First-principles data

NpRh2Si2 in I4/mmm
functional: PBE
enthalpy of formation: -0.79 eV per atom

Ag3Au2Cd in P-62m
functional: r²SCAN
enthalpy of formation: -0.11 eV per atom

hexagonal ReCa3N3 in P63/m
functional: r²SCAN
enthalpy of formation: -0.93 eV per atom

rhombohedral LuTmO3 in R32
functional: PBEsol
enthalpy of formation: -3.64 eV per atom

K2Ni3S4 in Fddd
functional: PBE
enthalpy of formation: -0.74 eV per atom

hexagonal GaPdHf in P-62c
functional: r²SCAN
enthalpy of formation: -0.75 eV per atom

EuRh2Be2 in I4/mmm
functional: PBE
enthalpy of formation: -0.40 eV per atom

tetragonal CoTiH4 in P4/mmm
functional: r²SCAN
enthalpy of formation: -0.17 eV per atom